Simulation summary

[r2SCAN meta-GGA] MgInGa2 (space group Pmmn): CIELAB lightness L* = 95, a* (CIELAB colour) = -1, b* = -1, C* = 1
[r2SCAN meta-GGA] Ag3 Au1 Ba1 (space group I4mm): CIELAB lightness L* = 81, a* (CIELAB colour) = 0.00, b* = 6, C* = 6
[r2SCAN meta-GGA] Al4 Ir5 Sc1 (space group P4/mmm): CIELAB lightness L* = 72, a* (CIELAB colour) = 1, b* = 3, C* = 3
[r2SCAN meta-GGA] La3 Pd5 (space group Cmcm): CIELAB lightness L* = 74, a* (CIELAB colour) = 0.00, b* = 0.00, C* = 0.00
[r2SCAN meta-GGA] Ba2Zn4InGe3 (space group P-4m2): CIELAB lightness L* = 76, a* (CIELAB colour) = 1, b* = -5, C* = 5
[r²SCAN+rVV10] CaSbSe2F (space group P4/nmm): CIELAB lightness L* = 73, a* (CIELAB colour) = 8, b* = 0.00, C* = 8
[r2SCAN meta-GGA] S1 Sb1 Sc4 Se2 (space group P2/m): CIELAB lightness L* = 61, a* (CIELAB colour) = 4, b* = 2, C* = 5
[r2SCAN meta-GGA] Au1 Ge1 P3 Si1 (space group Cm): CIELAB lightness L* = 72, a* (CIELAB colour) = 0.00, b* = -2, C* = 2
[r2SCAN meta-GGA] Cr1 Cu1 Pt2 (space group P4/mmm): CIELAB lightness L* = 83, a* (CIELAB colour) = 0.00, b* = 1, C* = 1
[r2SCAN meta-GGA] CeSi (space group Pnma): CIELAB lightness L* = 73, a* (CIELAB colour) = 1, b* = -1, C* = 2
[r²SCAN+rVV10] As2 Ge2 Sr1 (space group R-3m): CIELAB lightness L* = 74, a* (CIELAB colour) = 2, b* = -7, C* = 8
[r2SCAN meta-GGA] Ag1 Au1 Pd1 Pt1 (space group R3m): CIELAB lightness L* = 85, a* (CIELAB colour) = 0.00, b* = 6, C* = 6
[r²SCAN+rVV10] inverse perovskite Ba3PbO: CIELAB lightness L* = 70, a* (CIELAB colour) = -3, b* = 8, C* = 8
[r2SCAN meta-GGA] Pt6 Ta1 Y1 (space group P4/mmm): CIELAB lightness L* = 81, a* (CIELAB colour) = -2, b* = -3, C* = 4
[r2SCAN meta-GGA] C15 CaRh2: CIELAB lightness L* = 86, a* (CIELAB colour) = 1, b* = 6, C* = 6
[r2SCAN meta-GGA] Mg3 Sn5 (space group Cmmm): CIELAB lightness L* = 92, a* (CIELAB colour) = 2, b* = 1, C* = 2
[r2SCAN meta-GGA] Ge1 Ti1 Y1 (space group I4/mmm): CIELAB lightness L* = 75, a* (CIELAB colour) = -1, b* = 6, C* = 6
[r2SCAN meta-GGA] Fe1 Ge3 La1 (space group I4mm): CIELAB lightness L* = 79, a* (CIELAB colour) = -2, b* = 1, C* = 3
[r2SCAN meta-GGA] TaGa2Al (space group I-4m2): CIELAB lightness L* = 77, a* (CIELAB colour) = 3, b* = -3, C* = 4
[r2SCAN meta-GGA] Ir2Zn6Ga (space group C2/m): CIELAB lightness L* = 76, a* (CIELAB colour) = -1, b* = 1, C* = 1
[r2SCAN meta-GGA] SrLa3In4 (space group P4/mmm): CIELAB lightness L* = 84, a* (CIELAB colour) = -4, b* = 5, C* = 6
[r2SCAN meta-GGA] In3 Sn2 Sr2 (space group C2/m): CIELAB lightness L* = 82, a* (CIELAB colour) = 0.00, b* = -2, C* = 2
[r2SCAN meta-GGA] Ag4 La3 Mg7 (space group C2/m): CIELAB lightness L* = 85, a* (CIELAB colour) = -1, b* = 7, C* = 7
[r2SCAN meta-GGA] Ca1 Mg3 Rh1 (space group P21/m): CIELAB lightness L* = 84, a* (CIELAB colour) = 3, b* = 3, C* = 4
[r2SCAN meta-GGA] ordered Mg0.5Zn4.5Ag (space group R-3m): CIELAB lightness L* = 87, a* (CIELAB colour) = 1, b* = -2, C* = 3
[r2SCAN meta-GGA] Ca1 Ga7 Zn5 (space group Imm2): CIELAB lightness L* = 92, a* (CIELAB colour) = 1, b* = -1, C* = 2
[r2SCAN meta-GGA] C1 Ti2 Tl1 (space group P63/mmc): CIELAB lightness L* = 78, a* (CIELAB colour) = -1, b* = 7, C* = 7
[r2SCAN meta-GGA] Hf1 Po1 (space group P63/mmc): CIELAB lightness L* = 78, a* (CIELAB colour) = -1, b* = 5, C* = 5
[r2SCAN meta-GGA] Ge3 La1 Pt1 (space group P2/m): CIELAB lightness L* = 76, a* (CIELAB colour) = 0.00, b* = 2, C* = 2
[r2SCAN meta-GGA] Cr3Si-type Nb3Rh: CIELAB lightness L* = 85, a* (CIELAB colour) = -2, b* = 0.00, C* = 2
[r2SCAN meta-GGA] CuAsF6 (space group Fm-3m): CIELAB lightness L* = 63, a* (CIELAB colour) = -20, b* = 7, C* = 21
[r²SCAN+rVV10] La1 P1 Se1 Y1 (space group R3m): CIELAB lightness L* = 51, a* (CIELAB colour) = -9, b* = -15, C* = 17